| Compound | Case | Functional | Remark | Nuclear quadrupole coupling constant C_Q of ¹⁷O [MHz] |
|---|---|---|---|---|
| melt-quenched amorphous InGaZnO4 (quench rate 270 K/ps) | O atom (bonded to 1 In and 2 Ga; 1.79 Å from the defect) at interstitial H (charge +1; as a hydroxyl; nearest metals Ga at 2.4 Å, Ga at 2.6 Å, In at 2.7 Å, In at 2.8 Å and Ga at 2.9 Å) | LAK on r2SCAN geometries | such values missed their lab check; a learned potential made the glass | 4.55 |